- Co3RhSn3Ge3Te6 (R-3): phonons at Γ and the response to a field (r2SCAN) static dielectric constant used in AMSET 31.0, effective polar-mode energy Epo 23 meV
- ordered AuIn0.5Ga0.5Te2 (I-4): phonons at Γ and the response to a field (r2SCAN) static dielectric constant used in AMSET 10.7, effective polar-mode energy Epo 14 meV
- Y2Te3 (Immm), temperature: 300, bands: hse06, carriers: electrons, doping: 19: phonons at Γ and the response to a field (r2SCAN+rVV10) static dielectric constant used in AMSET 16.7, effective polar-mode energy Epo 23 meV
- SrSn4Te5 (I4), temperature: 600, bands: hse06, carriers: holes, doping: 19: phonons at Γ and the response to a field (r2SCAN+rVV10) static dielectric constant used in AMSET 335.5, effective polar-mode energy Epo 15 meV
- ordered GeSe0.875S0.125 (P-1): phonons at Γ and the response to a field (r2SCAN+rVV10) static dielectric constant used in AMSET 18.9, effective polar-mode energy Epo 26 meV
- CuSbTeSe (Pnma), temperature: 600, bands: hse06, carriers: electrons, doping: 19: phonons at Γ and the response to a field (r2SCAN+rVV10) static dielectric constant used in AMSET 85.0, effective polar-mode energy Epo 15 meV
- As2Te2Se (R-3m), temperature: 900, bands: hse06, carriers: electrons, doping: 19: phonons at Γ and the response to a field (r2SCAN+rVV10) static dielectric constant used in AMSET 218.8, effective polar-mode energy Epo 22 meV
- RuInGa2 (P21/c), temperature: 300, bands: hse06, carriers: holes, doping: 19: phonons at Γ and the response to a field (r2SCAN+rVV10) static dielectric constant used in AMSET 32.3, effective polar-mode energy Epo 28 meV
- ordered RbNaSnSbBr0.5Cl0.5 (P-3m1): phonons at Γ and the response to a field (r2SCAN+rVV10) static dielectric constant used in AMSET 9.8, effective polar-mode energy Epo 19 meV
- YSc2Au3Sb4 (I-42d), temperature: 600, bands: hse06, carriers: holes, doping: 19: phonons at Γ and the response to a field (r2SCAN+rVV10) static dielectric constant used in AMSET 37.1, effective polar-mode energy Epo 17 meV
- Sb2TeSe2 (Pnma), temperature: 600, bands: hse06, carriers: electrons, doping: 19: phonons at Γ and the response to a field (r2SCAN+rVV10) static dielectric constant used in AMSET 107.5, effective polar-mode energy Epo 17 meV
- scheelite-type LuVO4 (I41/a): phonons at Γ and the response to a field (r2SCAN) static dielectric constant used in AMSET 15.9, effective polar-mode energy Epo 59 meV
- Cu2InBSe4 (I-4): phonons at Γ and the response to a field (r2SCAN) static dielectric constant used in AMSET 11.8, effective polar-mode energy Epo 25 meV
- Y3AgCuAuTe6 (P1): phonons at Γ and the response to a field (r2SCAN) static dielectric constant used in AMSET 16.8, effective polar-mode energy Epo 19 meV
- Be3N2 (P63/mmc), temperature: 300, bands: hse06, carriers: electrons, doping: 19: phonons at Γ and the response to a field (r2SCAN+rVV10) static dielectric constant used in AMSET 17.7, effective polar-mode energy Epo 99 meV
- In16O17 (Amm2): phonons at Γ and the response to a field (r2SCAN) static dielectric constant used in AMSET 10.5, effective polar-mode energy Epo 60 meV